Crystal, Space group, System, Theory, Remark, Result
gallium antimonide (GaSb), No. 216, "under uniaxial compression along [100], all other stress components relaxed", r2SCAN meta-GGA, -, true stress in compression at 0.8% strain 0.50 GPa; true stress in compression at 2% strain 1.25 GPa; true stress in compression at 4% strain 2.40 GPa; true stress in compression at 6% strain 3.42 GPa; true stress in compression at 8% strain 4.37 GPa; true stress in compression at 10% strain 5.10 GPa
Co-Al compound CoAl, No. 221, "under uniaxial compression along [100], all other stress components relaxed", DFT (PBEsol), past the first instability in r2SCAN, true stress in compression at 8% strain 28.2 GPa; true stress in compression at 10% strain 38.3 GPa; true stress in compression at 12% strain 49.6 GPa; true stress in compression at 14% strain 62.5 GPa; true stress in compression at 16% strain 76.1 GPa; true stress in compression at 18% strain 89.1 GPa
cadmium telluride (CdTe), No. 216, "under uniaxial compression along [110], all other stress components relaxed", r2SCAN meta-GGA, past the first instability in r2SCAN, true stress in compression at 12% strain 6.01 GPa; true stress in compression at 14% strain 7.41 GPa; true stress in compression at 16% strain 9.04 GPa; true stress in compression at 18% strain 10.7 GPa; true stress in compression at 20% strain 12.7 GPa; true stress in compression at 22% strain 14.2 GPa
Ga2O3, C2/m, "β-gallia-type structure, axes b < c < a, β = 104°, in compression along [001], other stresses relaxed", r2SCAN meta-GGA, past the first instability in r2SCAN, true stress in compression at 12% strain 31.6 GPa; true stress in compression at 14% strain 38.7 GPa; true stress in compression at 16% strain 46.5 GPa; true stress in compression at 18% strain 55.9 GPa; true stress in compression at 20% strain 66.5 GPa; true stress in compression at 22% strain 78.7 GPa